Calculated properties

Crystal, Space group, System, Functional, MLIP energy barrier for copper migration via the vacancy mechanism [eV], "3D percolation barrier for copper vacancy hopping, computed with a machine-learning force field (MLFF) [eV]"
CuTaTc₂S₄, P1̄, "ion: Cu, by: vacancy", the learned potential PET-MAD (on structures that it relaxed and DFT didn't), 0.24, 0.50